DFT results

At the rev-vdW-DF2 level, the reaction Ru(C6H6)(chd)* → Ru(cyclo[CH2CHCHCHCHCH])(C6H6)* + H* on Ru(0001) precovered with 5.0 O per nm² (1.59 nm² cell, chd: 1,3-cyclohexadiene) shows a C–H distance in the transition state, breaking bond of 1.62 Å, a ν‡ (magnitude of the imaginary frequency, fixed slab) of 782 1/cm, a Bader charge on the adsorbate in the transition state (net) of 0.11 e and a ZPE correction to the forward barrier of -0.19 eV.
According to rev-vdW-DF2, the reaction cyclo[CCHCH(O)CHCHCH]* + O* → cyclo[CCCH(O)CHCHCH]* + OH* on Ir(211) has a C–H distance in the transition state, breaking bond of 1.59 Å, a hydrogen-oxygen distance in the activated complex (bond being formed) of 1.13 Å, a ν‡ (magnitude of the imaginary frequency, fixed slab) of 916 1/cm, a Bader charge on the adsorbate in the transition state (net) of -1.33 e and a ZPE correction to the forward barrier of -0.18 eV.
According to rev-vdW-DF2, the reaction MoCp2* → Mo(cyclo[CCHCHCHCH])(Cp)* + H* on Mo(110) has a C–H distance in the transition state, breaking bond of 1.54 Å, a ν‡ (magnitude of the imaginary frequency, fixed slab) of 1127 1/cm, a Bader charge on the adsorbate in the transition state (net) of -1.25 e and a ZPE correction to the forward barrier of -0.15 eV.